compound; symmetry; system; theory; remark; result; experiment
SrAl₂Si₂; #164; +1.5% biaxial strain parallel to (0001); DFT-PBE; -; atomic volume 23 Å^3/atom; -
NaCl-type cesium iodide; -; +3% biaxial strain parallel to (111); DFT-PBEsol; -; total (electronic + ionic) dielectric constant 6; unstrained CsI (CsCl structure, Pm-3m): static permittivity 6.34 (75 K)
GaBN₂; #156; -; DFT (LDA); without LO-TO splitting; highest phonon wavenumber at q = 0 (without LO–TO splitting) 1095 1/cm; -
Cu₂ZnGeTe₄; #121; +0.5% biaxial strain parallel to (001); CHGNet 0.3.0 (machine-learned potential); -; atomic volume 28 Å^3/atom; -
fluorite-type titanium hydride; -; -; WC; -; "average DOS within approximately ±0.2 eV of the Fermi level 0.583 states/eV per atom; ⟨vF⟩ 1.904 10⁵ m/s; Drude ħω_p (rms average over x, y and z) 2.865 eV; direction-averaged resistivity scaling figure of merit (ρ0λ) 10.91 10⁻¹⁶ Ω m²"; -
K4CdP2; R-3m; -; PBE+D3(BJ); -; theoretical smallest direct gap 0.916 eV; -
SnZn₅S₆; #156; -; MACE-MPA-0+D3(BJ) (machine-learned potential); -; formation energy from the elements -0.8 eV atom⁻¹; -
cesium sodium indium chloride; #225; -1.6% biaxial strain parallel to (001); DFT-PBEsol; -; electron band mass 0.42 mₑ; -
VSnSe4; P2/m; -; PBE+D3(BJ); -; "density 6.000 g/cm^3; average nearest-neighbor distance 2.539 Å; a-axis length 5.684 Å; lattice parameter b 3.559 Å; unit cell dimension c 6.646 Å; conventional-cell β 91.74 degrees"; -
Cd₂Zr₂P₃Cl₃; #12; [001] axis strained uniaxially by +1%; PET-OMAD-S+D3(BJ) (machine-learned potential); -; atomic volume 21 Å^3/atom; -
ordered Sr₀.₅Ca₀.₅S; #123; -; DFT-PBEsol; -; bulk modulus B0 57 GPa; -
Hf₂ZrSe₄Te₂; #156; +2% biaxial strain parallel to (0001); optB88-vdW; -; average DOS within approximately ±0.2 eV of the Fermi level 0.198 states/eV per atom; -
Ga2TeSe; R3m; +1.5% uniaxial strain along [1-100]; PBE+D3(BJ); -; "energy relative to the unstrained structure 1.322 meV atom⁻¹; stress along the uniaxial loading direction (positive for tension) 1.034 GPa"; -
Fe₅Co; #164; -; MACE-MPA-0 (machine-learned potential); -; formation energy from the elements 0.1 eV atom⁻¹; -
TaW₂Si₆; #12; -; TPSS; -; average DOS within approximately ±0.2 eV of the Fermi level 0.240 states/eV per atom; -
CaPbSn₂O₆; #38; P = 8 GPa; DFT-PBE; -; electron band mass 0.53 mₑ; -
HfSi₂O₆; #21; -; DFT-r2SCAN; -; formation energy from the elements -3.1 eV atom⁻¹; -
InGaZnO4; R3m; -0.75% biaxial strain in the (0001) plane; PET-OMAD-S+D3(BJ) (machine-learned potential); -; atomic volume 11 Å^3/atom; -
natrite (sodium carbonate); -; +3% biaxial strain parallel to (010); DFT-PBE; -; electron band mass 0.61 mₑ; -
MgCo2F8; I422; -; PBE+U; -; formation energy from the elements -2.5 eV atom⁻¹; -
tin; #225; -; DFT-PBE; -; total density of states (TDOS) at EF 0.563 states/eV per atom; -
Nb₂SSe₂Te; #156; -; DFT-PBEsol; -; average DOS within approximately ±0.2 eV of the Fermi level 0.958 states/eV per atom; -
Hf₅Zr₂C₇; #12; -3% biaxial strain parallel to (100); MS2; -; average DOS within approximately ±0.4 eV of the Fermi level 0.136 states/eV per atom; -
Pb₃S₂Se; #164; -; optB88-vdW; -; atomic volume 28 Å^3/atom; -